| Formula | Symmetry | Case | Theory | Remark | Activation energy for P-vacancy-mediated diffusion at equilibrium under Mo-rich conditions, referenced to the most stable site [eV] | Activation energy for P-vacancy-mediated diffusion at equilibrium under P-rich conditions, referenced to the most stable site [eV] |
|---|---|---|---|---|---|---|
| MoP | P-6m2, no. 187 | dissolved Ni, chemical potentials bounded by the elemental phases or spontaneous vacancy formation, competing compounds not considered | r²SCAN | this method missed its lab check; this route is in doubt | 3.65 | 7.51 |